r2SCAN+U predicts that calcium magnesium oxide [R3̄m] (temperature: 300) has a r2SCAN+U Boltzmann-transport lattice thermal conductivity κl along the highest-κ direction at 300 K of 16.27 W/m-K, an average κL at 300 K without isotope scattering (r2SCAN+U, phonon BTE) of 15.28 W/m-K, a r2SCAN+U BTE 4ph share of heat-carrying phonon scattering at T = 300 K of 10.7 %, a phonon mean free path at 50% cumulative lattice thermal conductivity at 300 K (BTE, r2SCAN+U) of 18.2 nm, a κph,a (300 K, r2SCAN+U BTE) of 14.03 W/m-K and a lattice contribution to the thermal conductivity along b at 300 K (Peierls–Boltzmann equation, r2SCAN with a Hubbard U correction) of 14.03 W/m-K. r2SCAN+U+rVV10 predicts that F₆Mg₂Mn [P4₂/mnm] (temperature: 300, grain: 20) (remark: without scattering by spins) has a r2SCAN+U Boltzmann-transport lattice thermal conductivity κl along the highest-κ direction at 300 K of 9.67 W/m-K, an average κL at 300 K without isotope scattering (r2SCAN+U, phonon BTE) of 8.73 W/m-K, a κph,a (300 K, r2SCAN+U BTE) of 8.16 W/m-K, a lattice contribution to the thermal conductivity along b at 300 K (Peierls–Boltzmann equation, r2SCAN with a Hubbard U correction) of 8.16 W/m-K and a lattice thermal conductivity along the c axis at 300 K (BTE, r2SCAN+U) of 9.67 W/m-K. r2SCAN+U predicts that lithium nickel vanadate [P4₁22] (temperature: 300) (remark: without scattering by spins) has a r2SCAN+U Boltzmann-transport lattice thermal conductivity κl along the highest-κ direction at 300 K of 6.27 W/m-K, an average κL at 300 K without isotope scattering (r2SCAN+U, phonon BTE) of 6.15 W/m-K, a κph,a (300 K, r2SCAN+U BTE) of 6.04 W/m-K, a lattice contribution to the thermal conductivity along b at 300 K (Peierls–Boltzmann equation, r2SCAN with a Hubbard U correction) of 6.04 W/m-K and a lattice thermal conductivity along the c axis at 300 K (BTE, r2SCAN+U) of 6.27 W/m-K. r2SCAN+U gives MnO₄V [Cmcm] (temperature: 300) (remark: without scattering by spins) a r2SCAN+U Boltzmann-transport lattice thermal conductivity κl along the highest-κ direction at 300 K of 7.57 W/m-K, an average κL at 300 K without isotope scattering (r2SCAN+U, phonon BTE) of 6.90 W/m-K, a κph,a (300 K, r2SCAN+U BTE) of 7.57 W/m-K, a lattice contribution to the thermal conductivity along b at 300 K (Peierls–Boltzmann equation, r2SCAN with a Hubbard U correction) of 5.54 W/m-K and a lattice thermal conductivity along the c axis at 300 K (BTE, r2SCAN+U) of 7.56 W/m-K. r2SCAN+U gives Cr₃O₂₄Ta₈ [P2/m] (temperature: 300) (remark: without scattering by electrons or spins; metallic, and in good metals electrons carry most of the heat; the lattice part leaves out scattering by electrons, so may be too high) a r2SCAN+U Boltzmann-transport lattice thermal conductivity κl along the highest-κ direction at 300 K of 6.85 W/m-K, an average κL at 300 K without isotope scattering (r2SCAN+U, phonon BTE) of 6.18 W/m-K, a κph,a (300 K, r2SCAN+U BTE) of 5.62 W/m-K, a lattice contribution to the thermal conductivity along b at 300 K (Peierls–Boltzmann equation, r2SCAN with a Hubbard U correction) of 6.85 W/m-K and a lattice thermal conductivity along the c axis at 300 K (BTE, r2SCAN+U) of 6.06 W/m-K. r2SCAN+U gives Mn₂O₅V [Pnma] (temperature: 300, grain: 50) (remark: without scattering by spins) a r2SCAN+U Boltzmann-transport lattice thermal conductivity κl along the highest-κ direction at 300 K of 3.22 W/m-K, an average κL at 300 K without isotope scattering (r2SCAN+U, phonon BTE) of 2.63 W/m-K, a κph,a (300 K, r2SCAN+U BTE) of 2.44 W/m-K, a lattice contribution to the thermal conductivity along b at 300 K (Peierls–Boltzmann equation, r2SCAN with a Hubbard U correction) of 3.22 W/m-K and a lattice thermal conductivity along the c axis at 300 K (BTE, r2SCAN+U) of 2.22 W/m-K. r2SCAN+U gives O₄WZr [P2/c] (temperature: 300) (remark: without scattering by spins) a r2SCAN+U Boltzmann-transport lattice thermal conductivity κl along the highest-κ direction at 300 K of 16.38 W/m-K, an average κL at 300 K without isotope scattering (r2SCAN+U, phonon BTE) of 12.84 W/m-K, a κph,a (300 K, r2SCAN+U BTE) of 12.07 W/m-K, a lattice contribution to the thermal conductivity along b at 300 K (Peierls–Boltzmann equation, r2SCAN with a Hubbard U correction) of 9.83 W/m-K and a lattice thermal conductivity along the c axis at 300 K (BTE, r2SCAN+U) of 16.35 W/m-K. r2SCAN+U predicts that Gd₂Ni₂O₅ [Cc] (temperature: 300) (remark: without scattering by spins) has a r2SCAN+U Boltzmann-transport lattice thermal conductivity κl along the highest-κ direction at 300 K of 4.69 W/m-K, an average κL at 300 K without isotope scattering (r2SCAN+U, phonon BTE) of 4.38 W/m-K, a κph,a (300 K, r2SCAN+U BTE) of 4.66 W/m-K, a lattice contribution to the thermal conductivity along b at 300 K (Peierls–Boltzmann equation, r2SCAN with a Hubbard U correction) of 4.19 W/m-K and a lattice thermal conductivity along the c axis at 300 K (BTE, r2SCAN+U) of 4.20 W/m-K. r2SCAN+U gives TiV2O4 [Cmmm] (temperature: 300) (remark: without scattering by spins) a r2SCAN+U Boltzmann-transport lattice thermal conductivity κl along the highest-κ direction at 300 K of 21.43 W/m-K, an average κL at 300 K without isotope scattering (r2SCAN+U, phonon BTE) of 13.70 W/m-K, a κph,a (300 K, r2SCAN+U BTE) of 10.78 W/m-K, a lattice contribution to the thermal conductivity along b at 300 K (Peierls–Boltzmann equation, r2SCAN with a Hubbard U correction) of 8.73 W/m-K and a lattice thermal conductivity along the c axis at 300 K (BTE, r2SCAN+U) of 21.43 W/m-K. r2SCAN+U gives LiNiO₄Ti [Imma] (temperature: 300) (remark: without scattering by spins) a r2SCAN+U Boltzmann-transport lattice thermal conductivity κl along the highest-κ direction at 300 K of 9.82 W/m-K, an average κL at 300 K without isotope scattering (r2SCAN+U, phonon BTE) of 6.99 W/m-K, a κph,a (300 K, r2SCAN+U BTE) of 6.70 W/m-K, a lattice contribution to the thermal conductivity along b at 300 K (Peierls–Boltzmann equation, r2SCAN with a Hubbard U correction) of 9.82 W/m-K and a lattice thermal conductivity along the c axis at 300 K (BTE, r2SCAN+U) of 4.25 W/m-K. r2SCAN+U gives Ga₂O₄V [P4₁22] (temperature: 300, grain: 50) (remark: without scattering by spins) a r2SCAN+U Boltzmann-transport lattice thermal conductivity κl along the highest-κ direction at 300 K of 27.20 W/m-K, an average κL at 300 K without isotope scattering (r2SCAN+U, phonon BTE) of 27.00 W/m-K, a κph,a (300 K, r2SCAN+U BTE) of 26.57 W/m-K, a lattice contribution to the thermal conductivity along b at 300 K (Peierls–Boltzmann equation, r2SCAN with a Hubbard U correction) of 26.57 W/m-K and a lattice thermal conductivity along the c axis at 300 K (BTE, r2SCAN+U) of 27.20 W/m-K. r2SCAN+U predicts that LaMoO₃ [Pnma] (temperature: 300) (remark: without scattering by spins) has a r2SCAN+U Boltzmann-transport lattice thermal conductivity κl along the highest-κ direction at 300 K of 5.43 W/m-K, an average κL at 300 K without isotope scattering (r2SCAN+U, phonon BTE) of 5.30 W/m-K, a κph,a (300 K, r2SCAN+U BTE) of 5.28 W/m-K, a lattice contribution to the thermal conductivity along b at 300 K (Peierls–Boltzmann equation, r2SCAN with a Hubbard U correction) of 5.04 W/m-K and a lattice thermal conductivity along the c axis at 300 K (BTE, r2SCAN+U) of 5.43 W/m-K. r2SCAN+U gives Ni₄O₅Zn [C2/m] (temperature: 300, grain: 1) (remark: without scattering by spins) a r2SCAN+U Boltzmann-transport lattice thermal conductivity κl along the highest-κ direction at 300 K of 22.85 W/m-K, an average κL at 300 K without isotope scattering (r2SCAN+U, phonon BTE) of 19.83 W/m-K, a κph,a (300 K, r2SCAN+U BTE) of 18.75 W/m-K, a lattice contribution to the thermal conductivity along b at 300 K (Peierls–Boltzmann equation, r2SCAN with a Hubbard U correction) of 22.85 W/m-K and a lattice thermal conductivity along the c axis at 300 K (BTE, r2SCAN+U) of 18.95 W/m-K. r2SCAN+U predicts that karrooite (magnesium dititanate) [Cmcm] (temperature: 300) has a r2SCAN+U Boltzmann-transport lattice thermal conductivity κl along the highest-κ direction at 300 K of 11.61 W/m-K, an average κL at 300 K without isotope scattering (r2SCAN+U, phonon BTE) of 10.90 W/m-K, a r2SCAN+U BTE 4ph share of heat-carrying phonon scattering at T = 300 K of 6.9 %, a phonon mean free path at 50% cumulative lattice thermal conductivity at 300 K (BTE, r2SCAN+U) of 66.9 nm, a κph,a (300 K, r2SCAN+U BTE) of 11.61 W/m-K and a lattice contribution to the thermal conductivity along b at 300 K (Peierls–Boltzmann equation, r2SCAN with a Hubbard U correction) of 10.20 W/m-K. r2SCAN+U predicts that AgMn(PO4)2 [P21/c] (temperature: 300) (remark: without scattering by spins) has a r2SCAN+U Boltzmann-transport lattice thermal conductivity κl along the highest-κ direction at 300 K of 7.51 W/m-K, an average κL at 300 K without isotope scattering (r2SCAN+U, phonon BTE) of 5.95 W/m-K, a κph,a (300 K, r2SCAN+U BTE) of 5.61 W/m-K, a lattice contribution to the thermal conductivity along b at 300 K (Peierls–Boltzmann equation, r2SCAN with a Hubbard U correction) of 7.51 W/m-K and a lattice thermal conductivity along the c axis at 300 K (BTE, r2SCAN+U) of 4.42 W/m-K. r2SCAN+U predicts that Li₅O₈Si₂V [P2₁] (temperature: 300) (remark: without scattering by spins) has a r2SCAN+U Boltzmann-transport lattice thermal conductivity κl along the highest-κ direction at 300 K of 5.78 W/m-K, an average κL at 300 K without isotope scattering (r2SCAN+U, phonon BTE) of 5.28 W/m-K, a κph,a (300 K, r2SCAN+U BTE) of 5.23 W/m-K, a lattice contribution to the thermal conductivity along b at 300 K (Peierls–Boltzmann equation, r2SCAN with a Hubbard U correction) of 5.78 W/m-K and a lattice thermal conductivity along the c axis at 300 K (BTE, r2SCAN+U) of 4.92 W/m-K. r2SCAN+U predicts that Ca₂MoO₆Ta [P2₁/c] (temperature: 300, grain: 50) (remark: without scattering by spins) has a r2SCAN+U Boltzmann-transport lattice thermal conductivity κl along the highest-κ direction at 300 K of 6.76 W/m-K, an average κL at 300 K without isotope scattering (r2SCAN+U, phonon BTE) of 6.44 W/m-K, a κph,a (300 K, r2SCAN+U BTE) of 6.47 W/m-K, a lattice contribution to the thermal conductivity along b at 300 K (Peierls–Boltzmann equation, r2SCAN with a Hubbard U correction) of 6.13 W/m-K and a lattice thermal conductivity along the c axis at 300 K (BTE, r2SCAN+U) of 6.65 W/m-K. r2SCAN+U predicts that Fe₅O₁₆P₄ [P1̄] (temperature: 300) (remark: without scattering by spins) has a r2SCAN+U Boltzmann-transport lattice thermal conductivity κl along the highest-κ direction at 300 K of 4.87 W/m-K, an average κL at 300 K without isotope scattering (r2SCAN+U, phonon BTE) of 3.53 W/m-K, a κph,a (300 K, r2SCAN+U BTE) of 2.72 W/m-K, a lattice contribution to the thermal conductivity along b at 300 K (Peierls–Boltzmann equation, r2SCAN with a Hubbard U correction) of 3.41 W/m-K and a lattice thermal conductivity along the c axis at 300 K (BTE, r2SCAN+U) of 4.54 W/m-K. r2SCAN+U predicts that double perovskite La₂MgMnO₆ (temperature: 300, grain: 50) (remark: without scattering by spins) has a r2SCAN+U Boltzmann-transport lattice thermal conductivity κl along the highest-κ direction at 300 K of 4.35 W/m-K, an average κL at 300 K without isotope scattering (r2SCAN+U, phonon BTE) of 3.83 W/m-K, a κph,a (300 K, r2SCAN+U BTE) of 4.33 W/m-K, a lattice contribution to the thermal conductivity along b at 300 K (Peierls–Boltzmann equation, r2SCAN with a Hubbard U correction) of 4.17 W/m-K and a lattice thermal conductivity along the c axis at 300 K (BTE, r2SCAN+U) of 2.94 W/m-K. r2SCAN+U predicts that double perovskite Ca₂CoO₆Ta (temperature: 300) has a r2SCAN+U Boltzmann-transport lattice thermal conductivity κl along the highest-κ direction at 300 K of 8.02 W/m-K, an average κL at 300 K without isotope scattering (r2SCAN+U, phonon BTE) of 7.59 W/m-K, a r2SCAN+U BTE 4ph share of heat-carrying phonon scattering at T = 300 K of 5.6 %, a phonon mean free path at 50% cumulative lattice thermal conductivity at 300 K (BTE, r2SCAN+U) of 60.3 nm, a κph,a (300 K, r2SCAN+U BTE) of 7.59 W/m-K and a lattice contribution to the thermal conductivity along b at 300 K (Peierls–Boltzmann equation, r2SCAN with a Hubbard U correction) of 7.34 W/m-K. r2SCAN+U+rVV10 predicts that ScTe2 [Pnma] (temperature: 300) has a r2SCAN+U Boltzmann-transport lattice thermal conductivity κl along the highest-κ direction at 300 K of 3.40 W/m-K, an average κL at 300 K without isotope scattering (r2SCAN+U, phonon BTE) of 2.17 W/m-K, a r2SCAN+U BTE 4ph share of heat-carrying phonon scattering at T = 300 K of 8.5 %, a phonon mean free path at 50% cumulative lattice thermal conductivity at 300 K (BTE, r2SCAN+U) of 34.4 nm, a κph,a (300 K, r2SCAN+U BTE) of 1.39 W/m-K and a lattice contribution to the thermal conductivity along b at 300 K (Peierls–Boltzmann equation, r2SCAN with a Hubbard U correction) of 3.40 W/m-K. r2SCAN+U predicts that BaMnO₈V₂ [C2/c] (temperature: 300) (remark: without scattering by spins) has a r2SCAN+U Boltzmann-transport lattice thermal conductivity κl along the highest-κ direction at 300 K of 3.17 W/m-K, an average κL at 300 K without isotope scattering (r2SCAN+U, phonon BTE) of 2.41 W/m-K, a κph,a (300 K, r2SCAN+U BTE) of 1.97 W/m-K, a lattice contribution to the thermal conductivity along b at 300 K (Peierls–Boltzmann equation, r2SCAN with a Hubbard U correction) of 3.17 W/m-K and a lattice thermal conductivity along the c axis at 300 K (BTE, r2SCAN+U) of 2.08 W/m-K. r2SCAN+U gives Sr2MnO4 [I4/mmm] (temperature: 300) (remark: without scattering by spins) a r2SCAN+U Boltzmann-transport lattice thermal conductivity κl along the highest-κ direction at 300 K of 11.81 W/m-K, an average κL at 300 K without isotope scattering (r2SCAN+U, phonon BTE) of 10.49 W/m-K, a κph,a (300 K, r2SCAN+U BTE) of 11.81 W/m-K, a lattice contribution to the thermal conductivity along b at 300 K (Peierls–Boltzmann equation, r2SCAN with a Hubbard U correction) of 11.81 W/m-K and a lattice thermal conductivity along the c axis at 300 K (BTE, r2SCAN+U) of 7.72 W/m-K. r2SCAN+U gives CaCu₆O₈ [Fm3̄m] (temperature: 300) (remark: without scattering by electrons or spins; metallic, and in good metals electrons carry most of the heat; the lattice part leaves out scattering by electrons, so may be too high) a r2SCAN+U Boltzmann-transport lattice thermal conductivity κl along the highest-κ direction at 300 K of 20.13 W/m-K, an average κL at 300 K without isotope scattering (r2SCAN+U, phonon BTE) of 20.57 W/m-K, a κph,a (300 K, r2SCAN+U BTE) of 20.13 W/m-K, a lattice contribution to the thermal conductivity along b at 300 K (Peierls–Boltzmann equation, r2SCAN with a Hubbard U correction) of 20.13 W/m-K and a lattice thermal conductivity along the c axis at 300 K (BTE, r2SCAN+U) of 20.13 W/m-K. r2SCAN+U gives MnO₃Zr [R3̄] (temperature: 300) (remark: without scattering by spins) a r2SCAN+U Boltzmann-transport lattice thermal conductivity κl along the highest-κ direction at 300 K of 6.79 W/m-K, an average κL at 300 K without isotope scattering (r2SCAN+U, phonon BTE) of 6.50 W/m-K, a κph,a (300 K, r2SCAN+U BTE) of 6.79 W/m-K, a lattice contribution to the thermal conductivity along b at 300 K (Peierls–Boltzmann equation, r2SCAN with a Hubbard U correction) of 6.79 W/m-K and a lattice thermal conductivity along the c axis at 300 K (BTE, r2SCAN+U) of 5.83 W/m-K. r2SCAN+U gives NiTiTeO6 [P312] (temperature: 300) (remark: without scattering by spins) a r2SCAN+U Boltzmann-transport lattice thermal conductivity κl along the highest-κ direction at 300 K of 7.88 W/m-K, an average κL at 300 K without isotope scattering (r2SCAN+U, phonon BTE) of 7.68 W/m-K, a κph,a (300 K, r2SCAN+U BTE) of 7.88 W/m-K, a lattice contribution to the thermal conductivity along b at 300 K (Peierls–Boltzmann equation, r2SCAN with a Hubbard U correction) of 7.88 W/m-K and a lattice thermal conductivity along the c axis at 300 K (BTE, r2SCAN+U) of 6.94 W/m-K. r2SCAN+U+rVV10 gives O₆Sn₂Ti [P4₂/mnm] a r2SCAN+U Boltzmann-transport lattice thermal conductivity κl along the highest-κ direction at 300 K of 24.90 W/m-K and a ΔκL/κL on enriching every element to a single isotope (T = 300 K, r2SCAN+U+vdW) of 2.8 %. r2SCAN+U gives MgO₃V [P1̄] (temperature: 300, grain: 50) (remark: without scattering by spins) a r2SCAN+U Boltzmann-transport lattice thermal conductivity κl along the highest-κ direction at 300 K of 12.77 W/m-K, an average κL at 300 K without isotope scattering (r2SCAN+U, phonon BTE) of 11.47 W/m-K, a κph,a (300 K, r2SCAN+U BTE) of 10.75 W/m-K, a lattice contribution to the thermal conductivity along b at 300 K (Peierls–Boltzmann equation, r2SCAN with a Hubbard U correction) of 11.17 W/m-K and a lattice thermal conductivity along the c axis at 300 K (BTE, r2SCAN+U) of 11.10 W/m-K. r2SCAN+U gives Gd3CuO6 [P-1] (temperature: 300) (remark: without scattering by spins) a r2SCAN+U Boltzmann-transport lattice thermal conductivity κl along the highest-κ direction at 300 K of 4.01 W/m-K, an average κL at 300 K without isotope scattering (r2SCAN+U, phonon BTE) of 3.68 W/m-K, a κph,a (300 K, r2SCAN+U BTE) of 4.01 W/m-K, a lattice contribution to the thermal conductivity along b at 300 K (Peierls–Boltzmann equation, r2SCAN with a Hubbard U correction) of 3.99 W/m-K and a lattice thermal conductivity along the c axis at 300 K (BTE, r2SCAN+U) of 3.08 W/m-K. r2SCAN+U gives chalcopyrite BeGeN₂ (temperature: 300) a r2SCAN+U Boltzmann-transport lattice thermal conductivity κl along the highest-κ direction at 300 K of 88.21 W/m-K, an average κL at 300 K without isotope scattering (r2SCAN+U, phonon BTE) of 95.30 W/m-K, a r2SCAN+U BTE 4ph share of heat-carrying phonon scattering at T = 300 K of 1.0 %, a phonon mean free path at 50% cumulative lattice thermal conductivity at 300 K (BTE, r2SCAN+U) of 257.1 nm, a κph,a (300 K, r2SCAN+U BTE) of 74.20 W/m-K and a lattice contribution to the thermal conductivity along b at 300 K (Peierls–Boltzmann equation, r2SCAN with a Hubbard U correction) of 74.20 W/m-K. r2SCAN+U predicts that FeMnO₆Y₂ [P2₁/c] (temperature: 300) (remark: without scattering by spins) has a r2SCAN+U Boltzmann-transport lattice thermal conductivity κl along the highest-κ direction at 300 K of 6.04 W/m-K, an average κL at 300 K without isotope scattering (r2SCAN+U, phonon BTE) of 5.82 W/m-K, a κph,a (300 K, r2SCAN+U BTE) of 5.90 W/m-K, a lattice contribution to the thermal conductivity along b at 300 K (Peierls–Boltzmann equation, r2SCAN with a Hubbard U correction) of 6.04 W/m-K and a lattice thermal conductivity along the c axis at 300 K (BTE, r2SCAN+U) of 5.51 W/m-K. r2SCAN+U predicts that double perovskite Ba₂MoNiO₆ [Fm3̄m] (temperature: 300) (remark: without scattering by spins) has a r2SCAN+U Boltzmann-transport lattice thermal conductivity κl along the highest-κ direction at 300 K of 6.57 W/m-K, an average κL at 300 K without isotope scattering (r2SCAN+U, phonon BTE) of 6.67 W/m-K, a κph,a (300 K, r2SCAN+U BTE) of 6.57 W/m-K, a lattice contribution to the thermal conductivity along b at 300 K (Peierls–Boltzmann equation, r2SCAN with a Hubbard U correction) of 6.57 W/m-K and a lattice thermal conductivity along the c axis at 300 K (BTE, r2SCAN+U) of 6.57 W/m-K.